## Li2HgHF6(100) [No. 12], slab thickness = 8.4 Å
DFT-PBEsol results
surface energy: 0.20 J/m²

## V5Mo(100) [No. 65], slab thickness = 4.2 Å
DFT-r2SCAN results
surface energy: 2.76 J/m²

## Ti2V2Ir(110) [No. 139], slab thickness = 6.4 Å
DFT-r2SCAN results
surface energy: 2.46 J/m²

## MgCdSeTe(010) [No. 9], slab thickness = 4.4 Å
PET-MAD-S 1.6 (machine-learned potential) results
surface energy: 0.30 J/m²